Simulation summary

r2SCAN predicts that Al4NP3 [Amm2] has a formation energy per atom of -0.74 eV per atom.
PBEsol gives MgLu₂GeO₆ [R3, #146] a formation energy per atom of -2.87 eV per atom.